Q: What does GGA-PBEsol give for LaIrPt (space group P-6m2)?
A: The ⟨ρλ⟩ (orientational average) is 62.60 10⁻¹⁶ Ω m², the ρ0λ within the basal plane is 56.22 10⁻¹⁶ Ω m², the ρ0λ along c is 80.98 10⁻¹⁶ Ω m², the Poisson's ratio (Voigt–Reuss–Hill average) is 0.357, the polycrystalline longitudinal elastic wave velocity vl is 3.794 km s⁻¹ and the transverse sound velocity vt of the polycrystalline aggregate is 1.788 km s⁻¹.